Crystal & Method & Remark & Result \\
\hline
single Ar atom interacting with a perfect free-standing monolayer of 1H-WSe$_{2}$ & r²SCAN+rVV10 & r2SCAN+rVV10 missed its lab check on the few such cases measured; bonds of the sheet break open; new bonds form within the sheet; assumes that the spin changes freely & penetration barrier relative to the physisorption minimum 10.18 eV; E(highest point of passage) − E(well inside the opening) 0.032 eV \\
one Ar atom on free-standing graphene with a trivacancy & rev-vdW-DF2 on r²SCAN+rVV10 geometries & r2SCAN+rVV10 missed its lab check on the few such cases measured; assumes that the spin changes freely; partly strain, at r2SCAN+rVV10's lattice constant & penetration barrier relative to the physisorption minimum 4.72 eV \\